According to r2SCAN, an N atom (bonded to 5 Ti at 2.00 to 2.15 Å; 2.1 Å from the defect's centre; 1.1 Å into the electrode from the electrode's outer plane that the polarization points towards) (the higher in binding energy of 2 such) at a Ti vacancy (in the electrode's outer plane that the polarization points towards) in a stack of orthorhombic-phase Hf0.5Zr0.5O2 with TiN(111) top and bottom electrodes and 5.6 O atoms added per nm² (remark: one small model of the interface; the oxide has a head-to-head domain wall) has a ground-state Bader charge of N of -1.72 e.

According to DD-r2SCAN, the point defect Si_Hf in polar orthorhombic HfO2 (space group Pca21) (lowest-energy structure taken separately for each charge) (remark: the supercell may bias an open shell's anisotropy; not checked against measurements) has a rate of change of the formation energy with equibiaxial tensile strain in (001), charge -1, Fermi level at the top of the valence band of -74 meV/% and a linear coefficient of E_f(ε) for uniaxial stress in the [100] direction, ε > 0 in tension, charge state -1, ε_F at the VBM of -2 meV/%.

According to transition-state theory on optB88-vdW//r2SCAN+rVV10, tricarbonyl(trimethylenemethane)ruthenium adsorbed on a full inhibitor layer of ethanol (bound by EtOH → C2H5O* + ½ H2; 4.7 per nm²), less one molecule per cell, on Cu (111), bare (1.48 nm² supercell) (remark: not checked against measurements; the inhibitors move aside, over an unknown barrier; with estimated vibrations) has an Arrhenius desorption activation energy of the intact molecule at 250 °C of 0.64 eV, a log10 of the molecular desorption rate constant in s⁻¹ at 150 °C of 9.9, a log10 of the molecular desorption rate constant in s⁻¹ at 250 °C of 11.4 and a log10 of the molecular desorption rate constant in s⁻¹ at 350 °C of 12.3.

According to r2SCAN, interstitial O in amorphous In-Ga-Zn oxide (In:Ga:Zn = 1:3:6) (at a site where it rests at charge 0 as a peroxide ion, with O bonded to Ga at 1.92 Å, Zn at 2.13 Å, Zn at 2.19 Å, and O bonded to Zn at 2.08 Å, Ga at 2.08 Å) (remark: a learned potential made the glass; not checked against measurements, and a related check on crystals missed; a single hole may be bound too weakly; one site in one model; includes a lasting rearrangement of the glass; a lower form of another sort isn't counted; the holes would rather be in the valence band) has an E_c − ε(-/2-) of 1.42 eV and an ε(-/2-) − E_v of -0.02 eV.

According to scalar-relativistic PBE0, an isolated neutral Cl–Cl atom pair (lowest state found, referenced to the free atoms) (remark: not checked against measurements) has a V(r = 0.45 Å) of 938.7 eV, a V(r = 0.5 Å) of 703.6 eV, a V(r = 0.6 Å) of 426.7 eV, a V(r = 0.7 Å) of 278.9 eV, a V(r = 0.8 Å) of 187.9 eV and a V(r = 0.9 Å) of 123.0 eV.

At the rev-vdW-DF2 level, the reaction H2* + Br* → HBr* + H* on Si-terminated TiSi(210) (axes b < c < a) (remark: this method missed its lab check) shows an activation energy E_a (reference: reactants adsorbed separately) of 1.53 eV.

According to r2SCAN + transition-state theory with r2SCAN vibrations, cubic CoSi (space group P213) (Co excess of 0.2 at.%) (remark: this method missed its lab check on diffusion in compounds; a lower path may exist) has an E_a of the formula-unit net-transport diffusivity (not tracer) at 300 °C of 1.75 eV, a log10[D_f.u. (cm² s⁻¹)] for net mass transport of complete formula units, not tracer diffusion, at 100 °C of -28.8, a log10[D_f.u. (cm² s⁻¹)] for net mass transport of complete formula units, not tracer diffusion, at 300 °C of -20.4, a log10[D_f.u. (cm² s⁻¹)] for net mass transport of complete formula units, not tracer diffusion, at 400 °C of -18.1, a frequency factor D_0 for net diffusion of complete formula units, not tracer diffusion of 9e-06 cm²/s and an activation volume ΔV* of the net-transport diffusion coefficient of complete formula units (not a tracer coefficient) of 1.14 atomic volumes.

At the r2SCAN level, substitutional Cl at the O site in amorphous InGaZnO4 quenched at 3 K/ps (charge +1, as a chloride ion, with Cl bonded to Ga at 2.31 Å, Zn at 2.34 Å, In at 2.73 Å) (remark: a learned potential made the glass) shows a largest harmonic vibrational wavenumber with only the defect atoms free to move of 273 cm^-1 and a Bader charge on that Cl atom of -0.62 e.